Simulation summary

According to LAK, TiSe (Pnma) (-3.6% biaxial strain in the (001) plane) has a spectral reflectance at 589 nm of 47.46 %, an index of refraction at 589 nm of 2.784, a k at 589 nm of 2.622, an index of refraction at 193 nm of 2.380 and a k at 193 nm of 2.026.

At the r2SCAN level, RePd6Au2 (C2/m) (+1% biaxial strain in the (010) plane) shows a spectral reflectance at 589 nm of 68.69 %, an index of refraction at 589 nm of 2.896, a k at 589 nm of 4.671, an index of refraction at 193 nm of 1.078 and a k at 193 nm of 1.702.

According to HSE06, Rb2GeBr3Cl2I (Cm) (ordered, space group Cm, 50% unlike pairs) has a spectral reflectance at 589 nm of 13.95 %, an index of refraction at 589 nm of 2.181, a k at 589 nm of 0.139, an index of refraction at 193 nm of 2.598 and a k at 193 nm of 0.833.

According to PBEsol, CoTi3Cu4 (P4mm) (+5.4% shear, axes [110] and [001]) has a spectral reflectance at 589 nm of 63.11 %, an index of refraction at 589 nm of 2.679, a k at 589 nm of 3.939, an index of refraction at 193 nm of 1.066 and a k at 193 nm of 2.007.